compound, symmetry, system, theory, remark, result
Pd2Ni, I4/mmm, "(100) surface, 5.4 Å film", HSE06, doubtful, work function Φ 4.68 eV
monoclinic ordered SnS0.25Se1.75, "Cm, no. 8", "two-dimensional crystal, N = 2 layers", HSE03, -, computed energy gap 1.26 eV
monoclinic Ba2LaO6Sb, "C2/m, no. 12", "substitutional Bi on the Sb site (Bi_Sb), substituted fraction x = 1/4", BLYP+D3, doubtful: it includes the strain energy of another functional's geometry, energy of substitution 2.10 eV
YScPd, Pnma, "(001) surface, 8.3 Å film", GGA-PBEsol, -, surface energy per unit area 1.30 J/m^2
monoclinic Ca5MnSe6, "C2/m, no. 12", -, r²SCAN+rVV10, -, largest atomic spin magnetic moment 4.634 Bohr magnetons
rhombohedral MgO8Sc4Zn, "R3m, no. 160", "neutral Sc vacancy (V_Sc) (6-fold site), 28 atoms per supercell", GGA-PBEsol, -, net spin magnetisation per cell 3 Bohr magnetons; largest atomic spin magnetic moment 0.603 Bohr magnetons
Heusler Co2MnSi, -, "substitutional Ir on the Mn site (Ir_Mn), substituted fraction x = 1/8", GGA-PBEsol, -, energy of substitution 1.73 eV
monoclinic GeO4Ti, "Cm, no. 8", -, r²SCAN+rVV10, -, computed widest DOS gap near the Fermi level E_F 2.945 eV; computed gap between the highest occupied and lowest unoccupied levels 2.945 eV